DFT results

| crystal | symmetry | system | theory | long-wavelength refractive index (IPA) | IPA birefringence Δn(0) in the static limit | observed |
|---|---|---|---|---|---|---|
| monoclinic ordered Mg0.5Cd0.5SiP2 | Pc, monoclinic | gap: HSE06, wavelength: 589, thickness: 500 | r²SCAN with independent particles and HSE06's gap, at long wavelengths | 2.88 | 0.032 | - |
| monoclinic indium(III) selenide (In2Se3) | Cc, monoclinic | gap: G0W0, wavelength: 589, thickness: 500 | r²SCAN with independent particles and G0W0's gap, at long wavelengths | 2.53 | 0.020 | - |
| rock-salt barium oxide | - | gap: G0W0, wavelength: 589, thickness: 500 | r²SCAN with independent particles and G0W0's gap, at long wavelengths | 1.88 | 0.000 | refractive index = 1.98 (rock-salt, at 589 nm) |
| SrCrO2 | P4/mmm | gap: own, wavelength: 589, thickness: 500 | r²SCAN+U+rVV10 with independent particles and r²SCAN+U+rVV10's gap, at long wavelengths | 2.37 | 0.259 | - |
| tetragonal gadolinium oxyfluoride (GdOF) | I4/m, tetragonal | gap: HSE06, wavelength: 589, thickness: 500 | r²SCAN with independent particles and HSE06's gap, at long wavelengths | 1.61 | 0.066 | GdOF (phase not stated): refractive index = 1.8 (at 589 nm) |
| rhombohedral magnesium indium selenide (MgIn2Se4) | R-3m, rhombohedral | gap: G0W0, wavelength: 589, thickness: 500 | r²SCAN with independent particles and G0W0's gap, at long wavelengths | 2.42 | 0.179 | - |
| orthorhombic AcTeBr | Pnma, orthorhombic | gap: HSE06, wavelength: 589, thickness: 500 | r²SCAN+D4 with independent particles and HSE06's gap, at long wavelengths | 2.55 | 0.074 | - |
| tetragonal Zn4RbAs3 | P4/mmm, tetragonal | gap: HSE06, wavelength: 589, thickness: 500 | r²SCAN with independent particles and HSE06's gap, at long wavelengths | 3.18 | 0.116 | - |
| orthorhombic Ag2BaSiSe4 | I222, orthorhombic | gap: HSE06, wavelength: 589, thickness: 500 | r²SCAN+rVV10 with independent particles and HSE06's gap, at long wavelengths | 2.56 | 0.165 | - |
| orthorhombic HfCuKSe3 | Cmcm, orthorhombic | gap: HSE06, wavelength: 589, thickness: 500 | r²SCAN+rVV10 with independent particles and HSE06's gap, at long wavelengths | 2.80 | 0.475 | - |
| tetragonal WRb2NF5 | I4mm, tetragonal | gap: HSE06, wavelength: 589, thickness: 500 | r²SCAN with independent particles and HSE06's gap, at long wavelengths | 1.56 | 0.179 | - |
| trigonal Sn2Sb2Te5 | P-3m1, trigonal | gap: HSE06, wavelength: 589, thickness: 500 | r²SCAN+rVV10 with independent particles and HSE06's gap, at long wavelengths | 6.75 | 0.482 | - |